## tetragonal Sn3Mn4Sr4Ge [I4mm]
r2SCAN results
remark: not the ground state
volume per atom: 27.6 Å³/atom

## BaPtIn3 [I4mm]
SevenNet-l3i5 (machine-learned potential) results
volume per atom: 27.9 Å³/atom